r2SCAN + Landauer transport gives the hcp Ru(0001)/7 B atoms per nm²/hcp Ru(0001) junction (bottom-to-top order, close-packed directions parallel) (remark: this method missed its lab check on sharp joins of pure metals; an idealized interface) a RA of 0.511 fΩ m², a mean probability of electron backscattering at the interface of 46.4 % and a specific Landauer conductance (per unit area) of 0.9093 ×10¹⁵ S/m².
LAK + Landauer transport gives fcc Cu(111) leads across roughly 10 Å of liquid-quenched Ta3SiN2 (lowest-energy of 3 small structures, listed bottom→top, close-packed directions aligned, lower and upper leads twinned) (remark: the same calculation in r2SCAN missed its lab check on sharp joins of pure metals; a learned potential made the glass) a RA of 2.68 fΩ m², a mean probability of electron backscattering at the interface of 75.0 % and a specific Landauer conductance (per unit area) of 0.2794 ×10¹⁵ S/m².
PBEsol + Landauer transport predicts that the Σ17(530) coincidence site lattice boundary between fcc rhodium grains tilted symmetrically about [001] (remark: the same calculation in r2SCAN missed its lab check) has a RA of 0.361 fΩ m², a mean probability of electron backscattering at the interface of 45.7 % and a specific Landauer conductance (per unit area) of 1.268 ×10¹⁵ S/m².
r2SCAN + Landauer transport gives the asymmetric 48.9° grain boundary (1 -4 0)/(-10 -2 7) (Σ51) in bcc Mo (remark: this method missed its lab check) a RA of 1.02 fΩ m², an average electron reflection coefficient, incident from the (1 -4 0) grain of 56.4 %, an average electron reflection coefficient, incident from the (-10 -2 7) grain of 54.2 % and a specific Landauer conductance (per unit area) of 0.5424 ×10¹⁵ S/m².
PBEsol + Landauer transport gives the asymmetric 52.2° grain boundary (5 -11 3)/(-5 -9 7) (Σ31) in bcc W (remark: the same calculation in r2SCAN missed its lab check) a RA of 1.34 fΩ m², an average electron reflection coefficient, incident from the (5 -11 3) grain of 55.5 %, an average electron reflection coefficient, incident from the (-5 -9 7) grain of 54.9 % and a specific Landauer conductance (per unit area) of 0.4135 ×10¹⁵ S/m².
PBEsol + Landauer transport predicts that the bcc Mo(110) / Si-terminated fluorite NiSi2(111) junction (stacking from bottom to top, 15:8 coincidence cell, strain ≤ 1.7%, close-packed rows rotated by 5° from one crystal to the next) (remark: the same calculation in r2SCAN missed its lab check on sharp joins of pure metals; an idealized interface) has a RA of 1.92 fΩ m², a ⟨R⟩ for electrons impinging from the bottom Mo lead of 74.3 %, an average reflection probability of electrons arriving from the overlying NiSi2 of 46.5 % and a specific Landauer conductance (per unit area) of 0.3145 ×10¹⁵ S/m².
r2SCAN + Landauer transport predicts that the W2N (fcc metal with ordered N in half of its octahedral holes)(001) / fcc Cu(111) junction (stacking from bottom to top, 3:10 coincidence cell, strain ≤ 1.1%, close-packed rows rotated by 14° from one crystal to the next) (remark: this method missed its lab check on sharp joins of pure metals; an idealized interface; may not be converged) has a RA of 2.91 fΩ m², an average electron reflection probability R from the lower W2N side of 66.5 %, an average reflection probability R for electrons incident from the upper Cu side of 77.8 % and a specific Landauer conductance (per unit area) of 0.2483 ×10¹⁵ S/m².
LAK + Landauer transport gives the (31-42) twin boundary in hcp Re (remark: the same calculation in r2SCAN missed its lab check) a RA of 1.95 fΩ m², a mean probability of electron backscattering at the interface of 67.5 % and a specific Landauer conductance (per unit area) of 0.3457 ×10¹⁵ S/m².